First-principles data

crystal & system & method & remark & quadrupole coupling C_Q of ⁶⁷Zn [MHz] & field-gradient asymmetry η \\
\hline
amorphous InGaZnO4 of low density (5.53 g/cm³) & Zn atom (bonded to 4 O; 3.90 Å from the defect) at an O vacancy holding one H (charge -1; as H on metal; the missing O was bonded to 1 Ga and 2 Zn; nearest metals Zn at 1.8 Å, Zn at 2.5 Å, Ga at 2.7 Å, Zn at 3.4 Å and Ga at 3.8 Å) & r2SCAN meta-GGA & such values missed their lab check; a learned potential made the glass; metals trap two of the electrons, and in HSE06 such forms are almost never as stable as charge +1 & -18.3 & 0.69 \\